Q: What does r2SCAN+rVV10 give for the reaction [C2H2N3]* + HfCp(NMe2)3 → NMe2* + [C2H2N3]Hf(C5H5)(NMe2)2 (HfCp(NMe2)3 = (cyclopentadienyl)tris(dimethylamido)hafnium) at a full inhibitor layer of 1,2,4-triazole (bound by triazole + OH* → C2H2N3* + H2O; 3.4 per nm²) on a-SiO₂ with a surface OH coverage of 4.1 per nm² (1.45 nm² of surface per supercell) (remark: not checked against measurements; one patch of a glass that a learned potential made; the separated products may be too high; the slab has a lower form)?
A: The reaction energy to the fully separated products, referenced to the separated reactants is -0.72 eV.

Q: What does r2SCAN+rVV10 give for the reaction C4H9S* → C4H8 + SH* at a full inhibitor layer of butanethiol (bound by BuSH → C4H9S* + ½ H2; 6.1 per nm²) on clean Co(0001) (1.47 nm² of surface per supercell) (remark: this method missed its lab check on layers' densities and losses)?
A: The ΔE_rxn (adsorbed products) is 0.96 eV, the ΔE_rxn (separated products) is 1.43 eV and the desorption energy of the gaseous by-product is 0.48 eV.

Task: estimate the r2SCAN+rVV10 result for the reaction O-H* + Ru(cymene)(chd) → O-Ru(chd)(cymene·H)* (Ru(cymene)(chd) = (1,3-cyclohexadiene)(p-cymene)ruthenium) on β-Si₃N₄(0001) surface terminated with 6.0 OH nm⁻² and 6.0 NH nm⁻² (1.50 nm² of surface per supercell) (remark: not checked against measurements; the slab has a lower form).
Answer: annealed-surface reaction energy, separated reactants to adsorbed products -0.09 eV

Task: estimate the r2SCAN+rVV10//rev-vdW-DF2 result for the reaction Ru(CH2CHCH2)2(cod)* → Ru(cyclo[CCH2CH2CHCHCH2CH2CH])(CH2CHCH2)2* + H* on Ru(0001) (cod: 1,5-cyclooctadiene) (remark: this method puts whole depositions too far uphill).
Answer: reaction energy E_rxn, non-interacting separate adsorbates -2.75 eV

Task: estimate the ωB97M-V//r2SCAN+rVV10 result for the etch step *OH + *OH → *O + H2O(g) (H2O forming from OH and a neighbouring OH; once the site has reacted with 2 HBr) on clean surface of amorphous HfO₂ (periodic surface cell, 1.19 nm² in area) (remark: not checked against measurements; one patch of a glass that a learned potential made; the initial surface may have a lower form).
Answer: E_rxn to the isolated products 1.78 eV and surface reaction energy before product desorption 0.63 eV

Task: estimate the RPBE//rev-vdW-DF2 result for the dissociation of adsorbed Mo(NH)(PF₃) into adsorbed MoN(PF₃) and H on Mo/N-terminated β-Mo₂N(001) (remark: this method puts whole depositions too far uphill).
Answer: reaction energy E_rxn, non-interacting separate adsorbates 0.10 eV

Task: estimate the r2SCAN+rVV10//rev-vdW-DF2 result for Al(C₂H₅)₂(a) → Al(C₂H₅)(a) + C₂H₅(a) at the Al-terminated RuAl(100) surface (remark: this method puts whole depositions too far uphill).
Answer: reaction energy E_rxn, non-interacting separate adsorbates 0.53 eV

Q: What does r2SCAN+rVV10 give for the ligand transfer F* + SiCl4 → Cl* + SiFCl3, which hands Cl to a top Al atom (originally bonded to 3 O and 3 F; already with 1 Cl in place of as many F) on fluorinated α-Al2O3(0001), with 15.3 F per nm² (1.37 nm² cell) (remark: not checked against measurements; a surface atom is also pulled from its site; the product has a lower form)?
A: The energy of the separated products relative to the separated reactants is 2.00 eV and the product desorption energy is 0.43 eV.

Q: What does rev-vdW-DF2 give for the reaction HI* → H* + I* on Al/Ir-terminated IrAl(110) (remark: not checked against measurements)?
A: The reaction energy E_rxn, non-interacting separate adsorbates is -1.80 eV.

Task: estimate the r2SCAN+rVV10 result for the etch step *NiF + *F → NiF2(g) (the Ni is an adatom, and takes F from the terrace) on NiAl(110) with 9.7 F per nm² on the terrace (periodic surface cell, 0.92 nm² in area) (remark: not checked against measurements; other bonds change too; the open-shell product is less sure).
Answer: E_rxn to the isolated products 3.27 eV, product desorption energy 3.49 eV and product desorption energy, starting from its lowest-energy adsorption mode found 3.52 eV

Task: estimate the r2SCAN+rVV10 result for the reaction RuO4 → RuO3* + O* on model ruthenium native oxide, disordered RuO₂ on Ru(0001), OH density 3.8 per nm² (1.57 nm² of surface per supercell) (remark: not checked against measurements; one patch of a glass that a learned potential made).
Answer: adsorbed-product state energy with respect to the isolated reactants -1.85 eV

Q: What does rev-vdW-DF2 give for the reaction Co(tmeda)Cl2* + SiCl3* → Co(tmeda)Cl* + SiCl4* on Si-terminated CoSi2(111) (tmeda: tetramethylethylenediamine) (remark: this method puts whole depositions too far uphill)?
A: The reaction energy E_rxn, non-interacting separate adsorbates is -0.09 eV.

Task: estimate the optB88-vdW//rev-vdW-DF2 result for the dissociation of Si₂H₆* into SiH₃SiH₂* and H* on the Si-terminated C54 TiSi₂(111) surface precovered with 10.3 Cl atoms/nm² (slab area 1.36 × 10⁻¹⁴ cm² per cell) (remark: not checked against measurements; the surface itself rearranges; the layer rearranges into a lower form than its reference; an adsorbed state may be short-lived; it may split as it lands; the layer rearranges into a higher form than its reference, and a lower one may exist; the layer has a lower arrangement that the search missed; may include a further rebuilding of the surface).
Answer: reaction energy E_rxn, non-interacting separate adsorbates -0.28 eV

Task: estimate the optB88-vdW//r2SCAN+rVV10 result for the reaction Ru(tmm)(CO)3 → Ru(tmm)(CO)2* + CO* (Ru(tmm)(CO)3 = tricarbonyl(trimethylenemethane)ruthenium) at a full inhibitor layer of 3-hexyne (bound by hexyne → C6H9* + ½ H2; 2.8 per nm²) on clean TiN(100) surface (1.78 nm² of surface per supercell) (remark: not checked against measurements; its electronic state is in doubt).
Answer: adsorbed-product state energy with respect to the isolated reactants 0.38 eV

Q: What does r2SCAN+rVV10 give for the etch step (*N)2(*NCl)GaCl → the surface without it + GaCl(g) (GaCl leaving; once the site has reacted with 1 Cl2) on pristine GaN(101̄0) (simulation box with 0.99 nm² in-plane area) (remark: not checked against measurements; it's only for a move to another site; the product is barely a minimum)?
A: The reaction energy (to the adsorbed products, before desorption) is 3.38 eV.

Task: estimate the HSE06-D3(BJ)//r2SCAN+rVV10 result for the reaction Cl* + H* → HCl(g) (recombinative desorption) at two neighbouring rebonded atoms at a step's foot (Ge-Cl and Ge-H) on otherwise H-covered Si(001)-(2×1) with SB steps (rebonded) (slab model with a 4.73 nm² lateral cell) (remark: not checked against measurements).
Answer: energy of reaction to the separated products 2.40 eV

Task: estimate the RPBE//rev-vdW-DF2 result for the surface reaction SiH₂F₂* → SiHF₂* + H* on the Si-terminated PtSi(011) surface (axes b < a < c) (remark: not checked against measurements).
Answer: reaction energy E_rxn, non-interacting separate adsorbates -1.21 eV

Q: What does optB88-vdW//rev-vdW-DF2 give for the decomposition of adsorbed SiI₃CH₃ to adsorbed SiI₂CH₃ and adsorbed I on silicon-terminated TiSi(210) (indexed with b < c < a) (remark: not checked against measurements; an adsorbate has partly split)?
A: The reaction energy E_rxn, non-interacting separate adsorbates is -0.84 eV.

Task: estimate the RPBE//rev-vdW-DF2 result for the reaction SiC* → C* + Si* on Co/Si-terminated CoSi(100) (remark: not checked against measurements; the surface itself rearranges).
Answer: reaction energy E_rxn, non-interacting separate adsorbates 0.70 eV

Q: What does RPBE//rev-vdW-DF2 give for the reaction Al(CH3CH(CH2)CH3)(Cp)* → Al(CH3CH(CH2)CH3)* + (Cp)* on Al-terminated Al3Ti(110) (remark: this method puts whole depositions too far uphill)?
A: The reaction energy E_rxn, non-interacting separate adsorbates is -0.27 eV.

Q: What does RPBE//rev-vdW-DF2 give for HI* → H* + I* on I-precovered Mo(110) (6.2 I atoms/nm²) (slab area 1.12 × 10⁻¹⁴ cm² per cell) (remark: not checked against measurements)?
A: The reaction energy E_rxn, non-interacting separate adsorbates is -2.04 eV.

Q: What does r2SCAN+rVV10 give for the etch step (*Si)SiF3 + F(g) → *Si• + SiF4(g) (F• breaking the last Si-Si back bond; once the site has reacted with 2 HF) on Si(110) with one H bonded to every outermost Si atom (periodic surface cell, 1.25 nm² in area) (remark: not checked against measurements)?
A: The energy of the separated products relative to the separated reactants is -5.24 eV, the energy change from the separated reactants to the products as adsorbed, desorption not included is -5.48 eV and the product desorption energy is 0.24 eV.

Task: estimate the rev-vdW-DF2 result for the loss of one N(CH₃)₂ ligand from Al(N(CH₃)₂)2(Cp)* to give Al(N(CH₃)₂)(Cp)* and N(CH₃)₂* on the Al/Co termination of CoAl(110) (remark: this method puts whole depositions too far uphill; the program warned about an electronic state).
Answer: reaction energy E_rxn, non-interacting separate adsorbates 0.00 eV

Task: estimate the RPBE//rev-vdW-DF2 result for the reaction CH2NH2* → CHNH2* + H* on Si-terminated ZrSi2(021) (axes c < a < b) (remark: not checked against measurements).
Answer: reaction energy E_rxn, non-interacting separate adsorbates 0.38 eV

Q: What does HSE06-D3(BJ)//r2SCAN+rVV10 give for the reaction N-H* + HfCp2Cl2 → N-Hf(C5H5)2Cl* + HCl (HfCp2Cl2 = dichlorobis(cyclopentadienyl)hafnium) on AlN(0001) with three NH₂ and one NH₃ per four surface Al atoms (1.00 nm² of surface per supercell) (remark: not checked against measurements; crowded by its periodic images; the polar slab has an unscreened field)?
A: The reaction energy to the fully separated products, referenced to the separated reactants is 1.27 eV.

Task: estimate the rev-vdW-DF2//r2SCAN+rVV10 result for the reaction Cl* + H* → HCl(g) (recombinative desorption) at the two atoms of one dimer (Si-Cl and Si-H) on otherwise clean Si(001)-2×1 with one Sn atom in the nearest like top site not bonded to the site (slab model with a 2.36 nm² lateral cell) (remark: not checked against measurements).
Answer: energy of reaction to the separated products 2.63 eV

Q: What does r2SCAN+rVV10 give for the reaction Si-CH3 + HCl → Si-Cl + CH4 of one molecule with one Si-CH3 bond in porous organosilicate glass (SiCOH) with a CH3:Si ratio of 2:3 (Si₂₇C₁₈O₄₅H₅₄ model) (lowest obtained in a survey of bonds of the same type) (remark: this method missed its lab check on reaction energies; the glass is a bond-switching model)?
A: The reaction energy (relative to the gas-phase molecule and pristine glass, by-product in the gas phase, negative if exothermic) is -1.11 eV.

Task: estimate the RPBE//rev-vdW-DF2 result for the reaction BN* → B* + N* on Ir(211) (remark: not checked against measurements).
Answer: reaction energy E_rxn, non-interacting separate adsorbates -0.13 eV

Task: estimate the rev-vdW-DF2//r2SCAN+rVV10 result for the reaction OctSH → SH* + C8H17* (OctSH = 1-octanethiol) on clean Cu(111) (1.48 nm² of surface per supercell) (remark: not checked against measurements).
Answer: adsorbed-product state energy with respect to the isolated reactants -1.10 eV

Task: estimate the rev-vdW-DF2 result for the surface reaction CHCHCH_ads → C₂H₂_ads + CH_ads over Ni(111) (remark: not checked against measurements).
Answer: reaction energy E_rxn, non-interacting separate adsorbates -0.28 eV

Q: What does RPBE//rev-vdW-DF2 give for CHNH* → CNH* + H* on Al/Sc-terminated Al₃Sc(111) (remark: not checked against measurements)?
A: The reaction energy E_rxn, non-interacting separate adsorbates is 0.83 eV.

Q: What does rev-vdW-DF2 give for the surface reaction SiCl₂F* → SiClF* + Cl* on the Si-terminated IrSi(011) surface (axes b < a < c) (remark: not checked against measurements)?
A: The reaction energy E_rxn, non-interacting separate adsorbates is -0.60 eV.